formula; space group; system; functional; remark; result
As2 B3 Sb1 (100) surface; Imm2; 3.5 Å thick; LDA; -; "average nearest-neighbour interatomic distance 1.999 Å; slab thickness between the outermost nuclei 2.436 Å; shortest interatomic distance 1.955 Å"
Mo1 Se1 Te1; P2₁/m; two-dimensional (2D) nanosheet, 1 monolayer; PBE+D3(BJ); -; "average nearest-neighbour interatomic distance 2.607 Å; height difference Δz between the highest and lowest atoms 3.733 Å; a-axis lattice constant 3.246 Å; b-axis length 6.290 Å"
zircon-type LuPO₄ (110) surface; -; 9.6 Å thick; GGA-PBEsol; -; "average nearest-neighbour interatomic distance 1.663 Å; slab thickness between the outermost nuclei 9.032 Å; shortest interatomic distance 1.539 Å"
P1 Sn1; -; (100) thin film, thickness of about 12 Å, with substitution of the outermost Sn by Al; GGA-PBEsol; -; "average nearest-neighbour interatomic distance 2.475 Å; height difference Δz between the highest and lowest atoms 9.795 Å; substituent–host nearest-neighbor distance in the film 2.300 Å"
ordered Hg₀.₅Zn₀.₅Te (11-20) surface; R3m; 8.9 Å thick; GGA-PBEsol; -; "average nearest-neighbour interatomic distance 2.640 Å; slab thickness between the outermost nuclei 7.498 Å; shortest interatomic distance 2.582 Å"
Al1 As1 In1 Sb1 (11-20) surface; R3m; 5.8 Å thick; GGA-PBEsol; doubtful: the cell's symmetry or starting geometry may have kept it from a lower structure; "average nearest-neighbour interatomic distance 2.658 Å; slab thickness between the outermost nuclei 4.775 Å; shortest interatomic distance 2.474 Å"
WMoO6; Pmn21; sheet, 1 layer; r2SCAN+rVV10; -; "average nearest-neighbour interatomic distance 1.776 Å; height difference Δz between the highest and lowest atoms 6.334 Å; a-axis lattice constant 3.704 Å; b-axis length 3.811 Å"
CaNi2Si; P63/mmc; (10-10) surface, 6.8 Å film; GGA-PBEsol; -; "average nearest-neighbour interatomic distance 2.411 Å; slab thickness between the outermost nuclei 5.492 Å; shortest interatomic distance 2.255 Å"
monoclinic HfO₂ (010) surface; P2₁/c; 7.8 Å thick; GGA-PBE; -; "average nearest-neighbour interatomic distance 2.020 Å; slab thickness between the outermost nuclei 6.778 Å; shortest interatomic distance 1.924 Å"
Br1 O1 V1; Pmmn; two-dimensional (2D) nanosheet, 2L; PBE+D3(BJ); -; "average nearest-neighbour interatomic distance 2.133 Å; height difference Δz between the highest and lowest atoms 13.76 Å; average interlayer spacing 8.316 Å"
In1 Li1 O2 (001) surface; I4₁/amd; 9.3 Å thick; GGA-PBEsol; -; "average nearest-neighbour interatomic distance 2.163 Å; slab thickness between the outermost nuclei 7.040 Å; shortest interatomic distance 2.153 Å"
Ge2 Ta1; -; (0001) thin film, thickness of about 11 Å, with substitution of the outermost Ge by Al; GGA-PBEsol; -; "average nearest-neighbour interatomic distance 2.636 Å; height difference Δz between the highest and lowest atoms 9.301 Å; substituent–host nearest-neighbor distance in the film 2.712 Å"
Bi1 Ni2 Sb1 Y2 (11-20) surface; R3m; 6.8 Å thick; GGA-PBE; -; "average nearest-neighbour interatomic distance 2.681 Å; slab thickness between the outermost nuclei 5.035 Å; shortest interatomic distance 2.601 Å"
PdSn; Pnma; (010) surface, 8.0 Å film; GGA-PBE; -; "average nearest-neighbour interatomic distance 2.687 Å; slab thickness between the outermost nuclei 6.069 Å; shortest interatomic distance 2.658 Å"
ordered InP₀.₅As₀.₅ (11-20) surface; P3m1; 4.3 Å thick; GGA-PBE; -; "average nearest-neighbour interatomic distance 2.540 Å; slab thickness between the outermost nuclei 2.806 Å; shortest interatomic distance 2.509 Å"
Al1 In1 P1 Sb1 (11-20) surface; P3m1; 4.3 Å thick; GGA-PBE; -; "average nearest-neighbour interatomic distance 2.463 Å; slab thickness between the outermost nuclei 3.285 Å; shortest interatomic distance 2.317 Å"
ordered Cd₀.₅Zn₀.₅O (11-20) surface; P3m1; 10.1 Å thick; r²SCAN; -; "average nearest-neighbour interatomic distance 1.991 Å; slab thickness between the outermost nuclei 8.923 Å; shortest interatomic distance 1.870 Å"
Pt2GeSi; Pmc21; (010) surface, 12.1 Å film; GGA-PBE; -; "average nearest-neighbour interatomic distance 2.420 Å; slab thickness between the outermost nuclei 10.68 Å; shortest interatomic distance 2.341 Å"
Au2 K1 Li1 S2 (010) surface; Amm2; 5.9 Å thick; GGA-PBE; doubtful: the cells may differ in a second way, such as a distortion that only some of them made, so their differences needn't come from the stated change; "average nearest-neighbour interatomic distance 2.469 Å; slab thickness between the outermost nuclei 3.594 Å; shortest interatomic distance 2.328 Å"
L12 Pt3Ni; Pm-3m; (111) surface, 9.0 Å film; GGA-PBE; not the ground state; "average nearest-neighbour interatomic distance 2.703 Å; slab thickness between the outermost nuclei 6.700 Å; shortest interatomic distance 2.692 Å"
ordered Mg₀.₂₅Zn₀.₇₅O (010) surface; Amm2; 3.9 Å thick; GGA-PBEsol; -; "average nearest-neighbour interatomic distance 1.905 Å; slab thickness between the outermost nuclei 2.716 Å; shortest interatomic distance 1.861 Å"
rutile-type RuO₂ (100) surface; -; 4.5 Å thick; GGA-PBEsol; -; "average nearest-neighbour interatomic distance 1.888 Å; slab thickness between the outermost nuclei 3.959 Å; shortest interatomic distance 1.885 Å"
tetragonal BaCu₂S₂ (100) surface; -; 7.7 Å thick; GGA-PBEsol; -; "average nearest-neighbour interatomic distance 2.418 Å; slab thickness between the outermost nuclei 6.157 Å; shortest interatomic distance 2.222 Å"
LiZnP; -; (110) film, about 14 Å thick, with Cu for the outermost Li; GGA-PBE; -; "average nearest-neighbour interatomic distance 2.438 Å; height difference Δz between the highest and lowest atoms 12.50 Å; substituent–host nearest-neighbor distance in the film 2.328 Å"
As4 Ga3 In2 Sb1 (11-20) surface; R3m; 8.4 Å thick; r²SCAN; -; "average nearest-neighbour interatomic distance 2.497 Å; slab thickness between the outermost nuclei 7.232 Å; shortest interatomic distance 2.422 Å"
Ni3 Sn1 (100) surface; Pmmn; 4.3 Å thick; GGA-PBE; -; "average nearest-neighbour interatomic distance 2.524 Å; slab thickness between the outermost nuclei 2.632 Å; shortest interatomic distance 2.470 Å"
Tl2CO; P3m1; (11-20) surface, 5.8 Å film; GGA-PBE; -; "average nearest-neighbour interatomic distance 2.254 Å; slab thickness between the outermost nuclei 4.415 Å; shortest interatomic distance 2.221 Å"
hexagonal TaSi₂ (0001) surface; -; 8.7 Å thick; GGA-PBEsol; -; "average nearest-neighbour interatomic distance 2.577 Å; slab thickness between the outermost nuclei 6.716 Å; shortest interatomic distance 2.527 Å"
Ag1 Al1 Te2 (110) surface; I-42d; 11.0 Å thick; LDA; -; "average nearest-neighbour interatomic distance 2.601 Å; slab thickness between the outermost nuclei 9.946 Å; shortest interatomic distance 2.508 Å"
Mo1 N1 (10-10) surface; P6₃/mmc; 7.4 Å thick; GGA-PBEsol; -; "average nearest-neighbour interatomic distance 2.105 Å; slab thickness between the outermost nuclei 6.254 Å; shortest interatomic distance 2.085 Å"
In1 Li1 Se2 (010) surface; Pna2₁; 4.3 Å thick; GGA-PBE; -; "average nearest-neighbour interatomic distance 2.503 Å; slab thickness between the outermost nuclei 2.755 Å; shortest interatomic distance 2.468 Å"
tetragonal SiS2; I-42d; (110) surface, 13.6 Å film; GGA-PBEsol; -; "average nearest-neighbour interatomic distance 2.100 Å; slab thickness between the outermost nuclei 13.24 Å; shortest interatomic distance 1.947 Å"